According to PBE, ordered Mg0.5Cd0.25Zn0.25O (space group P3m1, no. 156) (remark: without LO-TO splitting) has a top zone-centre optical mode of 595 cm^-1.

At the HSE03 level, an ordered Sn0.5Ge0.5S(010) slab (space group Cm, no. 8) (7.9 Å thick) shows a theoretical direct gap E_g,dir of 1.589 eV.

According to PBEsol, a neutral Mg vacancy in MgCdZn2O4 (space group P3m1) (32-atom cell) (remark: doubtful: the moment doesn't fit the electron count, so bands are partly filled on this k-mesh) has a theoretical widest band gap in the vicinity of the Fermi level of 0.630 eV and a theoretical HOMO-LUMO gap of 0.000 eV.

According to PW91, the (110) surface of Ta2NbRu3 (space group P4/mmm) (8.7 Å film) has a theoretical bandgap energy of 0.00 eV.